{"compound": "CsScCdF6", "space_group": "P312", "method": "PET-MAD-S 1.6 (machine-learned potential)", "isotropic shear modulus μ (Hill approximation) [GPa]": 10.20, "modulus of elasticity (Hill average) [GPa]": 27.58, "elastic tensor component C11 [GPa]": 58.31, "elastic tensor component C12 [GPa]": 38.56, "elastic tensor component C13 [GPa]": 19.41, "elastic tensor component C33 [GPa]": 32.10}